Simulation summary

crystal, symmetry, system, theory, remark, mean atomic volume [A^3/atom]
Ga6PAs3Sb2, P-4m2, -, PET-OMat-S (machine-learned potential), -, 25.3
SnCGeSi5, Pmm2, -, rev-vdW-DF2, -, 19.4
FrRb3TeSe, I212121, -, GGA-PBEsol, -, 48.2
Al2PSbO8, Cmmm, -, r²SCAN, -, 9.1
RbFeF6, R-3m, -, HSE06, -, 16.3
WSTe, R3m, -1.5% biaxial strain in the (0001) plane, rev-vdW-DF2, -, 21.1
CsZnScF6, P312, -, GGA-PBEsol, -, 18.5
BaAuSn2Ge, I4mm, -, r²SCAN, -, 26.4
ordered Cd0.5Hg0.5Se0.5Te0.5, Pm, +0.8% uniaxial strain along [001], Stillinger-Weber (force field), -, 30.9
BaLa2SnO6, R3, +3% uniaxial strain along [0001], PET-MAD-S 1.6 (machine-learned potential), -, 17.2
CaCrMnP2, I-4m2, -1.5% biaxial strain in the (100) plane, r²SCAN, doubtful, 16.2
Cu2PtNi, Pmmm, -, vdW-DF-C09, -, 12.2